We ran r2SCAN meta-GGA on Fe2BaSb2 [I4/mmm] and found that its largest atomic moment is 3.04 μB, its magnetisation is 0.00 T, its size of the spin polarisation at Fermi level is 0.00 % and its lead of parallel spins over the best other order is -234 meV per magnetic atom. We ran r2SCAN meta-GGA on AlInAg2Te4 [P222_1] and found that its bulk modulus is 44 GPa. We ran r2SCANh on MgYbB24C4 [Imm2] and found that its volume is 7.3 Å³ per atom. When CuAsTeSe [P21/m] is calculated with r2SCAN+rVV10, the density is 5.76 g/cm³, the cohesive energy is 3.20 eV/atom and the states at Fermi level is 0.054 per eV per atom. When CuNb3Sc2 [P4/mmm] is calculated with r2SCAN meta-GGA, the formation energy is 0.00 eV per atom. When zinc-blende GaAs [F-43m] is calculated with an optimally tuned hybrid with spin-orbit coupling, the calculated band gap is 1.26 eV. Experiment gives it a band gap of 1.42 eV (zincblende, 298 K). We ran AMSET without the carriers' screening of phonons (r2SCAN's bands fitted to HSE06's, with spin-orbit coupling) on Ir2TiHfLi2GeSi [P-4m2] (temperature: 900, bands: hse06, carriers: holes, doping: 19) and found that its mobility of holes at 900 K by AMSET is 16 cm²/(V s), its mobility of holes at 900 K by AMSET along the second-best axis is 19 cm²/(V s), its share of polar phonons in the pure crystal's scattering of holes at 900 K is 98 %, its rate at which polar phonons scatter holes in the pure crystal at 900 K is 118.9 per ps, its mobility with 10¹⁹ holes per cm³ at 900 K by AMSET is 15 cm²/(V s) and its conductivity with 10¹⁹ holes per cm³ at 900 K by AMSET is 24 S/cm. When PdFeAs [P2_1/m] is calculated with r2SCAN meta-GGA, the density is 8.97 g/cm³, the energy above competing phases is 51 meV/atom, the cohesive energy is 4.07 eV/atom and the states at Fermi level is 0.44 per eV per atom. We ran r2SCAN meta-GGA on Sc3C4 [Immm] and found that its formation energy is -0.50 eV per atom. We ran r2SCAN+rVV10 on K2AgAu2 [Immm] and found that its ratio of the second-greatest to the greatest of the three principal plasma energies is 0.81, its share of sunlight that a flat surface absorbs is 48 %, its transmittance of daylight through a film 10 nm thick is 60 %, its plasmonic quality −ε1/ε2 at 633 nm is 0.77, its reflectance at 633 nm is 44 % and its contrast of the reflectance between polarisations at 633 nm is 63 points. When La2BaO4 [Pnma] is calculated with PBE0, the electronic permittivity is 3.95, the lowest optical vibration at Γ is 39 cm⁻¹, the highest vibration at Γ, with the longitudinal shift is 559 cm⁻¹ and the mean frequency of the polar vibrations is 94 cm⁻¹. We ran r2SCAN meta-GGA on Mn3La [Pm] and found that its largest atomic moment is 3.91 μB, its magnetisation is 0.06 T, its size of the spin polarisation at Fermi level is 6 % and its lead of parallel spins over the best other order is -112 meV per magnetic atom. When a (131) slab of Cu2Ni2FeGd [Cmmm] is calculated with r2SCAN meta-GGA, the work function is 4.00 eV. We ran r2SCAN meta-GGA on Zr2HfN3 [P-3m1] and found that its density is 9.37 g/cm³, its energy above competing phases is 39 meV/atom, its cohesive energy is 7.29 eV/atom and its states at Fermi level is 0.32 per eV per atom. We ran r2SCANh on Sn5InIr4TiSc4Li5 [I-4] and found that its formation energy is -0.77 eV per atom. When BaGe2B6 [R3m] is calculated with r2SCAN meta-GGA, the bulk modulus is 94 GPa.